Calculated properties

Calculations on the (110) surface of ScSbSe in P4/nmm (10.7 Å film) with r²SCAN+rVV10 yield a density of states N(E) averaged over approximately E_F ± 0.2 eV of 0.434 states/eV per atom.
Calculations on a (10-10)-oriented surface of Rh2NiZn3 intermetallic in P-3m1 (film 3.6 angstroms in thickness) with r²SCAN+rVV10 yield a density of states N(E) averaged over approximately E_F ± 0.2 eV of 1.156 states/eV per atom.
With SG4, we obtain for the Sr2N2F (010) surface in C2/c (film 8.4 angstroms in thickness) a density of states N(E) averaged over approximately E_F ± 0.2 eV of 0.592 states/eV per atom.
With GGA-PBEsol, we obtain for the Pd (311) surface (film 8.2 angstroms in thickness) a density of states N(E) averaged over approximately E_F ± 0.2 eV of 2.105 states/eV per atom.
Calculations on a (0001) film of Sc3Zr (about 8 Å thick, with Y for the outermost Sc) with GGA-PBEsol yield a density of states N(E) averaged over approximately E_F ± 0.2 eV of 1.558 states/eV per atom.
With GGA-PBEsol, we obtain for HfIrIn intermetallic in P-62m a density of states N(E) averaged over approximately E_F ± 0.2 eV of 0.384 states/eV per atom, a Hill-averaged shear modulus G_H of 64.27 GPa, a Hill-averaged Young's modulus of 171.6 GPa, a single-crystal elastic constant C11 of 276.3 GPa, a single-crystal elastic constant C12 of 171.2 GPa and a single-crystal elastic constant C13 of 132.5 GPa.
With GGA-PBEsol, we obtain for a (10-10)-oriented surface of PdAuIn2 intermetallic in P-3m1 (film 14.5 angstroms in thickness) a density of states N(E) averaged over approximately E_F ± 0.2 eV of 0.381 states/eV per atom.
Calculations on Pt2Pd intermetallic in I4/mmm with HSE yield a density of states N(E) averaged over approximately E_F ± 0.2 eV of 1.227 states/eV per atom and an average v_F of 4.514 10⁵ m/s.